Computed values

ωB97X-D3(BJ) predicts that gaseous Hf(OMe)4(SMe2) (name: (dimethyl sulfide)tetramethoxohafnium) has a zero point energy (ZPE) of 6.642 eV.
ωB97X-D3(BJ) predicts that gaseous Hf(vinyl)(NMe2)3⁺ (doublet, cation of: tris(dimethylamido)(vinyl)hafnium) has a zero point energy (ZPE) of 7.806 eV.
ωB97X-D3(BJ) predicts that gaseous YEt2(OH) (name: diethyl(hydroxo)yttrium) has a zero point energy (ZPE) of 3.741 eV.
ωB97X-D3(BJ) predicts that gaseous Ni(allyl)(hfac)⁻ (doublet, anion of: (allyl)(hexafluoroacetylacetonato)nickel) has a zero point energy (ZPE) of 3.704 eV.
ωB97X-D3(BJ) gives gaseous La(vinyl)3 (name: trivinyllanthanum) a zero point energy (ZPE) of 3.288 eV.
ωB97X-D3(BJ) predicts that gaseous Cu(dmae)2⁻ (singlet, rearranged, anion of: bis(2-dimethylaminoethoxo)copper) has a zero point energy (ZPE) of 7.808 eV.
ωB97X-D3(BJ) predicts that gaseous Ni(dmae)2⁺ (doublet, cation of: bis(2-dimethylaminoethoxo)nickel) has a zero point energy (ZPE) of 8.079 eV.
ωB97X-D3(BJ) predicts that gaseous MgCp(NEt2)⁻ (doublet, anion of: (cyclopentadienyl)(diethylamido)magnesium) (remark: the ion is at best metastable) has a zero point energy (ZPE) of 6.012 eV.